DFT results

When AlOCl [Pmmn] is calculated with HSE06+D3, the calculated band gap is 7.59 eV.
When BaSm2PdO5 [P4/mbm] is calculated with HSE06 (remark: 4f levels left out), the calculated band gap is 4.03 eV.
When Re₃TeSe₄ [#2] is calculated with HSE06, the calculated band gap is 0.54 eV.
We ran HSE06 on Nb₂O₄BrCl [#31] and found that its calculated band gap is 3.09 eV.
We ran r2SCAN on LaThSiI [P3m1] and found that its calculated band gap is 0.00 eV.
We ran r2SCAN+rVV10 on Ba₃Se₂F₂ [#199] and found that its calculated band gap is 1.84 eV.
We ran HSE06 on Sn₂SiO₄ [#46] and found that its calculated band gap is 3.08 eV.
When K₃Cu₃Se₂S [#63] is calculated with an optimally tuned hybrid with spin-orbit coupling, the calculated band gap is 2.32 eV.
When BaSi (barium silicide) [#63] is calculated with r2SCAN+rVV10, the calculated band gap is 0.00 eV.
When Li₃GaO₃ (lithium gallium oxide) [#162] is calculated with r2SCAN, the calculated band gap is 4.25 eV.
We ran HSE06 on Cd₂ZnS₃ (cadmium zinc sulfide) [#36] and found that its calculated band gap is 2.54 eV.
When Sr2AlNbO6 [Fm-3m] is calculated with HSE06, the calculated band gap is 4.51 eV.
When MgOsSi (magnesium osmium silicide) [#62] is calculated with PBEsol, the calculated band gap is 0.00 eV.
When Rh(AsF₆)F₂ [#2] is calculated with r2SCAN+rVV10, the calculated band gap is 1.66 eV.
We ran HSE06+D3 on InGaTeO₆ [#102] and found that its calculated band gap is 2.96 eV.
When ordered LiBr₀.₂₅Cl₀.₇₅ [#221] is calculated with DD-RSH-CAM with spin-orbit coupling, the calculated band gap is 8.99 eV.
We ran r2SCAN+rVV10 on RbSrBr3 [Pnma] and found that its calculated band gap is 5.23 eV.
We ran HSE06 on Cs₄S₅ (cesium sulfide) [#8] and found that its calculated band gap is 2.55 eV.
We ran HSE06 on TlSbF₆ [#148] and found that its calculated band gap is 5.69 eV.
We ran r2SCAN+rVV10 on MgAl₂Se₄ (magnesium aluminum selenide) [#166] and found that its calculated band gap is 1.31 eV.
When TlCu4Ga3Cl16 [C222] is calculated with r2SCAN, the calculated band gap is 0.70 eV.
We ran r2SCAN on LiZnTa₄O₁₂ (lithium zinc tantalum oxide) [#65] and found that its calculated band gap is 0.00 eV.
When Ag₄TiTe₄ (silver titanium telluride) [#215] is calculated with r2SCAN+rVV10, the calculated band gap is 1.11 eV.
We ran r2SCAN on Eu2Ir2I [P-6m2] and found that its calculated band gap is 0.00 eV.
We ran HSE06 on Be7Te5Se2 [P21] and found that its calculated band gap is 3.16 eV.
We ran GW (G0W0@r2SCAN) on RaAcGaO₄ (radium actinium gallium oxide) [#107] and found that its calculated band gap is 4.83 eV.
When Zr₃Cu₂As₂Te₂ [#164] is calculated with PBEsol, the calculated band gap is 0.00 eV.
When Hg₄SiO₄ [#88] (start: r²SCAN) is calculated with GW (G0W0@r2SCAN), the calculated band gap is 2.32 eV.
We ran r2SCAN on Rb2Pd3S4 [Fmmm] and found that its calculated band gap is 1.35 eV.
We ran r2SCAN on chalcopyrite NaPN2 [I-42d] and found that its calculated band gap is 5.30 eV.
When BaBr₂·H₂O [#11] is calculated with DD-r2SCANH with spin-orbit coupling, the calculated band gap is 7.14 eV.
We ran HSE06 on BaPTe₃ [#14] and found that its calculated band gap is 1.79 eV.